Calculated properties

Sr2ZrPt3Sb4 (P-4m2), -1.2% biaxial strain in the (001) plane | r2SCAN+rVV10 | average DOS within approximately ±0.2 eV of the Fermi level 0.437 states/eV per atom
ZnCr3 (Cmmm, orthorhombic) | SevenNet-0 (machine-learned potential) | compression modulus 192 GPa